AgHf2 [No. 139] was studied in GGA-PBE (remark: doubtful: it includes the strain energy of another functional's geometry), where its heat of formation equals -0.16 eV atom⁻¹.
Within MACE-MPA-0 (machine-learned potential), Sn4ZnCdO10 [No. 38] is found to have a heat of formation of -1.65 eV atom⁻¹.
Within SCAN, Sn3Si4C5Ge2 [No. 8] (remark: doubtful: it includes the strain energy of another functional's geometry) is found to have a heat of formation of 0.40 eV atom⁻¹.
Hf5ZrC2N4 [P-3m1] was studied in GGA-PBEsol, where its heat of formation equals -1.66 eV atom⁻¹.
Within GGA-PBE, Ti3WGe3Si5 [P2] is found to have a heat of formation of -0.39 eV atom⁻¹.
Within LDA, PbSn2Si5 [No. 8] (remark: doubtful: it includes the strain energy of another functional's geometry) is found to have a heat of formation of 0.24 eV atom⁻¹.
SnPb3Se3Te [Pm] was studied in rev-vdW-DF2, where its heat of formation equals -0.48 eV atom⁻¹.
WHfN2 [No. 187] was studied in GGA-PBEsol, where its heat of formation equals -1.10 eV atom⁻¹.
Within PET-MAD-S 1.6 (machine-learned potential), SnCuAl2 [No. 99] is found to have a heat of formation of 0.12 eV atom⁻¹.
Within MACE-MPA-0 (machine-learned potential), ordered TiGe0.25Si0.75 [No. 146] is found to have a heat of formation of -0.54 eV atom⁻¹.
Within r²SCAN, Zr2CS MAX phase [No. 194] is found to have a heat of formation of -1.59 eV atom⁻¹.
Within GGA-PBE, NbScSr4O8 [No. 12] is found to have a heat of formation of -3.00 eV atom⁻¹.
Within LDA, FeCr3Si4 [No. 146] (remark: doubtful: it includes the strain energy of another functional's geometry) is found to have a heat of formation of -0.34 eV atom⁻¹.
Within BLYP, NiPt3Ti4Si8 [No. 6] (remark: doubtful: it includes the strain energy of another functional's geometry) is found to have a heat of formation of -0.31 eV atom⁻¹.
Within PBE+U, Co4Li3SbO8 [No. 12] is found to have a heat of formation of -1.75 eV atom⁻¹.
CoV9B6 [No. 87] was studied in GGA-PBE, where its heat of formation equals -0.63 eV atom⁻¹.
Within SevenNet-l3i5 (machine-learned potential), ordered Zr0.5Ti0.5O [No. 174] is found to have a heat of formation of -2.49 eV atom⁻¹.
Within GGA-PBE, ilmenite-type SnMnO3 [No. 148] is found to have a heat of formation of -1.53 eV atom⁻¹.
AlYLa2O6 [No. 38] was studied in r²SCAN (remark: doubtful: it includes the strain energy of another functional's geometry), where its heat of formation equals -3.64 eV atom⁻¹.
Within revPBE, LuScGa2O6 [P-3m1] (remark: doubtful: it includes the strain energy of another functional's geometry) is found to have a heat of formation of -2.45 eV atom⁻¹.
Within RPBE, MoTiN2 [No. 164] is found to have a heat of formation of -1.03 eV atom⁻¹.
Within GGA-PBEsol, PtLi [No. 198] is found to have a heat of formation of -0.31 eV atom⁻¹.
Hf4AlN3 [P63/mmc] was studied in GGA-PBE (remark: doubtful: it includes the strain energy of another functional's geometry), where its heat of formation equals -1.53 eV atom⁻¹.
CuAg2Mn9O16 [No. 21] was studied in PBE+U, where its heat of formation equals -1.69 eV atom⁻¹.